First-principles data

RbTiF4 (Cmcm) / r2SCAN+U / max. atomic moment: 0.70 μB / J<sub>s</sub>: 0.00 T / ferromagnetic stabilization energy relative to the lowest competing magnetic order: -18 meV per magnetic atom
LiGdSn<sub>2</sub> intermetallic (Cmcm, orthorhombic) / r2SCAN / max. atomic moment: 7.18 μB / J<sub>s</sub>: 0.00 T / absolute spin polarisation at the Fermi level: 0.0 % / ferromagnetic stabilization energy relative to the lowest competing magnetic order: -14 meV per magnetic atom
FeTi2O5 (Cmcm) / r2SCAN / max. atomic moment: 3.40 μB / J<sub>s</sub>: 0.00 T / ferromagnetic stabilization energy relative to the lowest competing magnetic order: -31 meV per magnetic atom
manganese iron boride Mn<sub>10</sub>Fe<sub>10</sub>B<sub>19</sub> (P1, triclinic) / r2SCAN / max. atomic moment: 2.29 μB / J<sub>s</sub>: 1.46 T / absolute spin polarisation at the Fermi level: 9 % / ferromagnetic stabilization energy relative to the lowest competing magnetic order: 34 meV per magnetic atom
tetragonal perovskite VPbO<sub>3</sub> / r2SCAN+U / max. atomic moment: 0.71 μB / J<sub>s</sub>: 0.00 T / ferromagnetic stabilization energy relative to the lowest competing magnetic order: -16 meV per magnetic atom
yttrium chromium titanium oxide YCr<sub>3</sub>Ti<sub>4</sub>O<sub>12</sub> (Im-3, cubic) / r2SCAN+U (remark: the magnetic order is undecided) / max. atomic moment: 3.08 μB / J<sub>s</sub>: 0.28 T / absolute spin polarisation at the Fermi level: 86 % / ferromagnetic stabilization energy relative to the lowest competing magnetic order: -4.6 meV per magnetic atom
strontium copper iron oxide Sr<sub>2</sub>CuFeO<sub>4</sub> (Fmmm, orthorhombic) / PBE / max. atomic moment: 2.31 μB / J<sub>s</sub>: 0.00 T / ferromagnetic stabilization energy relative to the lowest competing magnetic order: -5 meV per magnetic atom
potassium barium iron hydride KBaFeH<sub>6</sub> (F-43m, cubic) / r2SCAN (remark: the magnetic order is undecided) / max. atomic moment: 0.89 μB / J<sub>s</sub>: 0.10 T / absolute spin polarisation at the Fermi level: 100 % / ferromagnetic stabilization energy relative to the lowest competing magnetic order: 1 meV per magnetic atom